Computed values

hexagonal Cr3Ti2Ge in P6_3/mmc by DFT (r2SCAN) → computed bandgap energy 0.00 eV
cubic SrTiO3 (110) deposited on perovskite GdScO3 (100) by r²SCAN+rVV10 with HSE06 band edges (remark: 4f levels left out) → ΔE_v (SrTiO3 relative to GdScO3) 0.212 eV, ΔE_c (SrTiO3 relative to GdScO3) -2.74 eV
PtTeS on WSSe by r²SCAN+rVV10 (remark: unreliable, as it has next to no gap) → adhesion energy 16.8 meV/Å², d_int 3.39 Å, interfacial dipole 0.318 eV
hexagonal Ru (0001) on top of tetragonal SnO2 (110) by r²SCAN+rVV10 with HSE06 band edges (remark: this method failed a lab check: a barrier's change between two metals on one substrate) → Schottky barrier to the conduction band -0.00534 eV, Schottky barrier to the valence band 2.86 eV
Y5Ge3–Si (111) interface by r²SCAN with HSE06 band edges → Schottky barrier to the conduction band 0.335 eV, Schottky barrier to the valence band 0.784 eV
junction between AlxGa1−xN (x = 0.625) and AlxGa1−xN (x = 0.375) on a (0001) Al0.625Ga0.375N substrate by HSE06 + spin-orbit coupling → ΔE_c (Al0.375Ga0.625N relative to Al0.625Ga0.375N) -0.327 eV, computed energy gap of Al0.625Ga0.375N 4.61 eV, computed energy gap of Al0.375Ga0.625N 4.09 eV
hexagonal Co (10-11)/hexagonal AlN (10-10) junction by r²SCAN+rVV10 → minimum interfacial distance 2.13 Å, interfacial dipole 0.696 eV
monoclinic YTaO4 (001) deposited on rhombohedral Ga2O3 (01-12) by r²SCAN+rVV10 with HSE06 band edges → ΔE_v (YTaO4 relative to Ga2O3) -0.506 eV, ΔE_c (YTaO4 relative to Ga2O3) 0.492 eV
monolayer PbI2 on Tl(10-10) by r²SCAN+rVV10 → unrelaxed work of separation W_sep 0.261 J/m², interlayer spacing at the contact 3.23 Å, WF of the contact 3.66 eV, sheet-induced vacuum level shift 0.0788 eV
monoclinic ZnWO4 (110) deposited on tetragonal ZnP2 (001) by r²SCAN+rVV10 with HSE06 band edges → ΔE_v (ZnWO4 relative to ZnP2) -2.65 eV, ΔE_c (ZnWO4 relative to ZnP2) -0.430 eV
C2/m Y2Si2O7(110) on R-3m RbHoS2(11-20), fit 2 by r²SCAN+rVV10 with HSE06 band edges (remark: 4f levels left out) → ΔE_v (Y2Si2O7 relative to RbHoS2) -1.90 eV, ΔE_c (Y2Si2O7 relative to RbHoS2) 1.56 eV
triclinic B4C in P-1 by hybrid DFT (HSE06) → computed minimum direct band gap 3.80 eV [experiment: B4C (icosahedral, R-3m): band gap 2.0 eV]